| Formula | Symmetry | System | Method | Remark | Hall carrier density at 295 K from the absolute value of the average Hall coefficient [×10²² cm⁻³] | 295 K Hall mobility per nm of MFP [cm²/Vs] |
|---|---|---|---|---|---|---|
| LaPtSn | P-62m | r2SCAN structure | r²SCAN+SOC + Boltzmann transport with a constant mean free path | the same calculation in r2SCAN missed its lab check; the mean Hall coefficient's sign depends on the scattering that is assumed; so anisotropic that a polycrystal's value can lie far from the mean | 0.920 | 1.45 |
| CaGaSn | P6_3/mmc, No. 194 | r2SCAN-optimized geometry | r²SCAN + Boltzmann transport with a constant mean free path | this method missed its lab check | 0.173 | 3.63 |